Calculations on near-interface trivalent silicon (two Si back bonds, one O back bond), Al$_{2}$O$_{3}$ on Si(001) (0.6 Å into the Si from interface 1, the upper (001) face of Si against Al2O3, total charge 0, reaction: Si-H + NH3 → Si-NH2 + H2) with RPBE (remark: one path at one site in one model; the bonds that change differ from those named; the products have a lower arrangement; not checked against measurements) yield an energy of the final state relative to the neutral passivated site alone and NH3 in the gas of 1.46 eV.